Q: What does r2SCAN+rVV10 give for Li2CoBr4 in Cmmm?
A: The heat of formation is -1.25 eV/atom.

Q: What does r2SCAN meta-GGA give for RbScF4 in Cmc21?
A: The heat of formation is -3.88 eV/atom.

Task: estimate the r2SCAN meta-GGA result for Ba2MgSb2 in #59.
Answer: heat of formation -1.13 eV/atom

Task: estimate the DFT (PBEsol) result for PaN2 in #12.
Answer: heat of formation -1.58 eV/atom

Task: estimate the r2SCAN meta-GGA result for Co3PtN in #221.
Answer: heat of formation -0.04 eV/atom

Task: estimate the r2SCAN meta-GGA result for MoAl3 in #71 (no spin).
Answer: heat of formation -0.29 eV/atom

Q: What does r2SCAN meta-GGA give for Fe3AlO6 in Ima2?
A: The heat of formation is -2.02 eV/atom.

Task: estimate the r2SCAN+rVV10 result for ordered BeSe0.5S0.5 in #122.
Answer: heat of formation -1.08 eV/atom

Task: estimate the r2SCAN meta-GGA result for TiNi3Si2 in #191.
Answer: heat of formation -0.56 eV/atom

Q: What does DFT (PBE) give for C15 TaCo2?
A: The heat of formation is -0.23 eV/atom.

Q: What does r2SCAN meta-GGA give for BaPd2Pb2 in #129?
A: The heat of formation is -0.59 eV/atom.

Q: What does rev-vdW-DF2 give for LiGe2ICl4 in C2?
A: The heat of formation is -1.06 eV/atom.